Crystal; Symmetry; Functional; Highest magnetic moment on any atom [μ_B]; Saturation magnetisation μ_0M_s [T]; Magnitude of the spin polarisation P at the Fermi energy [%]; Energy of the lowest non-ferromagnetic order relative to the ferromagnetic state [meV per magnetic atom]
Li5EuPb2; P4/mmm; r²SCAN; 6.86; 0.00; 0.0; -40